HfZr3NbN5 (I4mm, No. 107), neutral point defect V_Hf, 50-atom host supercell, chemical potentials taken from the elemental phases | r2SCAN+SOC (remark: doubtful: it includes the strain energy of another functional's geometry) | ΔE_f 1.90 eV
chalcopyrite CdGeAs2 (I-42d, No. 122), neutral point defect Ge_Cd, 32-site supercell | DFT (r2SCAN) | mean outward relaxation of the nearest neighbours around the defect -0.106 Å | maximum host-atom displacement 0.110 Å
MgCd5Se2Te4 (P3m1, No. 156), neutral point defect V_Se (site 2 of 2), 36-site supercell | DFT-PBEsol | calculated max. energy gap near E_F 0.852 eV | calculated gap between the highest occupied and lowest unoccupied levels 0.852 eV
Ni2B (I4/mcm, No. 140) | HSE12 | DOS within ~0.4 eV of E_F 0.327 states/eV per atom
ScHfZn2, (110) film, ≈9 Å thick, Hf → Y substitution at the outermost Hf sites | DFT-PBEsol | mean nearest-neighbour (NN) spacing 2.804 Å | out-of-plane distance between the outermost atoms 7.626 Å | nearest-neighbor distance between a substituted site and the rest of the film 2.969 Å
HP-clinoenstatite MgSiO3, point defect Fe_Si, x_Fe = 12.5% | DFT (r2SCAN) (remark: doubtful) | calculated max. energy gap near E_F 2.135 eV; vs experiment: undoped MgSiO3 (enstatite, Pbca): band gap = 8.8 eV (300 K, normal-incidence specular reflectance)
NiAs-type CoSb (P63/mmc) | DFT (LDA) | DOS within ~0.4 eV of E_F 0.739 states/eV per atom
Sr2MgS3 (P-3m1), (10-10) surface, 7.0 Å film | HISS | calculated band-gap energy 3.42 eV
BaCuSi (P4/nmm) | hybrid DFT (HSE06) (remark: doubtful: it includes the strain energy of another functional's geometry) | formation enthalpy -0.27 eV per atom
BeCdZnTe3 (P3m1, No. 156), (11-20) face, 8.5 Å thick film | hybrid DFT (HSE06) | surface energy σ 0.19 J/m²
ordered Cd0.5Zn0.5Se0.75Te0.25 (Pm, No. 6) | hybrid DFT (HSE06) | calculated max. energy gap near E_F 1.658 eV | calculated gap between the highest occupied and lowest unoccupied levels 1.658 eV
V7Rh (Im-3m, No. 229), neutral antisite vanadium on the rhodium sublattice, 32-site supercell | hybrid DFT (HSE06) | DOS within ~0.4 eV of E_F 0.972 states/eV per atom
RhIn2 (Fm-3m, No. 225) | HISS | DOS within ~0.2 eV of E_F 0.402 states/eV per atom | average band velocity magnitude at E_F 11.21 10⁵ m/s
ordered Y4CSe0.5S1.5 (C2/m, No. 12) | DFT-PBEsol | calculated band-gap energy 0.00 eV
AuSb2F12 (P-1, No. 2), neutral point defect H_i, 30-site supercell | TM (remark: doubtful: the average over energy may be far from the value at the Fermi level itself, and can even change the other way) | DOS within ~0.4 eV of E_F 0.210 states/eV per atom
Sr2AgGa4Ge3 (C222, No. 21), point defect Si_Ga (site 2 of 3), site fraction 1/12 | DFT-PBEsol | DOS within ~0.4 eV of E_F 0.330 states/eV per atom
YTaCo4B4 (P4/mmm), neutral Ta vacancy, 40-atom cell | DFT (r2SCAN) | mean outward relaxation of the nearest neighbours around the defect -0.014 Å | maximum host-atom displacement 0.070 Å
Cd3HgS3Se (Cm), (010) surface, 6.3 Å film | DFT (LDA) | conduction band minimum below the vacuum level 4.15 eV
Co3Ni3In2 (Fmmm, No. 69) | SevenNet-0 (machine-learned potential) (remark: doubtful: the cell and its end members may not have kept one structure) | ΔH_mix relative to Ni3In (Pm-3m) and Co3In (Pm-3m) 16.71 meV per atom
Nb2W5 (R-3m, No. 166), (0001) face, 6.4 Å thick film | DFT-PBEsol | calculated band-gap energy 0.00 eV
Hf2AgS4 (Fd-3m, No. 227), point defect Au_Ag, x_Au = 12.5% | hybrid DFT (HSE06) | DOS within ~0.4 eV of E_F 0.318 states/eV per atom
HfZrTiPtS8 (P2/m, No. 10) | r2SCAN+D3(BJ) | formation enthalpy -1.40 eV per atom
CsScHgF6 (P312, No. 149), neutral point defect Kr_i, 27-atom host supercell, chemical potentials taken from the elemental phases | DFT-PBEsol | ΔE_f 0.83 eV
HfSiC2 (P-4m2, No. 115) | DFT (LDA) | calculated gap between the highest occupied and lowest unoccupied levels 0.000 eV
BaIr2Sn2 (I4/mmm, No. 139), (101) face, 4.2 Å thick film | TM | DOS within ~0.2 eV of E_F 0.475 states/eV per atom
CaY2Au3 (P4/mmm, No. 123), point defect Pt_Au (14-fold site), site fraction 1/12 | hybrid DFT (HSE06) | DOS within ~0.4 eV of E_F 0.480 states/eV per atom
Ta3W4Cr (P4/mmm, No. 123) | DFT (LDA) (remark: doubtful: it includes the strain energy of another functional's geometry) | formation enthalpy -0.03 eV per atom
Cd2ZnSSe2 (P3m1, No. 156), (11-20) face, 8.3 Å thick film | DFT-PBEsol | surface energy σ 0.35 J/m²
Rh5Pt7 (C2/m, No. 12), point defect Ir_Pt (next to 6 Pt and 6 Rh), site fraction 1/21 | optB88-vdW (remark: doubtful: it includes the strain energy of another functional's geometry) | substitution energy E_sub 0.07 eV
ZrPdAs (P63/mmc, No. 194), neutral point defect V_Zr (site 2 of 2), 36-atom host supercell, chemical potentials taken from the elemental phases | PET-MAD-S 1.6 (machine-learned potential) | ΔE_f 2.52 eV
MgBi2Te4 (R-3m, No. 166), neutral point defect Te_Bi, 28-atom host supercell, chemical potentials taken from the elemental phases | mBEEF (remark: doubtful: it includes the strain energy of another functional's geometry) | ΔE_f 1.41 eV
Tl2HgSnTe4 (I-42m) | r2SCAN+rVV10 (remark: doubtful: it includes the strain energy of another functional's geometry) | formation enthalpy -0.29 eV per atom